Calculated properties

intermetallic MgZr₂Pd₂Zn₂ (C2/m); r²SCAN; formation enthalpy -0.5 eV/atom
C14H14O4 (P21); r2SCAN+rVV10; formation enthalpy -0.2 eV/atom
Sr₅ZrTi₄O₁₅ (strontium zirconium titanium oxide) (Cmmm); r²SCAN; formation enthalpy -3.5 eV/atom
intermetallic VRuRhAl (F4̄3m); r²SCAN; formation enthalpy -0.7 eV/atom
HfIrZnAl (F-43m); r²SCAN; formation enthalpy -0.7 eV/atom
SrAg₂ScF₈ (strontium silver scandium fluoride) (P1̄); r²SCAN; formation enthalpy -3.0 eV/atom
La2PdCuSi2 (P-6m2); r²SCAN; formation enthalpy -0.8 eV/atom
In5Ga4Sn (Cm); r²SCAN; formation enthalpy 0.1 eV/atom
Ba₅In₂Al₂IrO₁₃Cl (P6₃/mmc); r²SCAN; formation enthalpy -2.6 eV/atom
C₁₂H₁₈Br₂ (P2₁/c); r2SCAN+rVV10; formation enthalpy -0.1 eV/atom
CuTcBr6 (C2/m); r2SCAN+rVV10; formation enthalpy -0.5 eV/atom
Ti3NbPd (C2/m); r²SCAN; formation enthalpy -0.2 eV/atom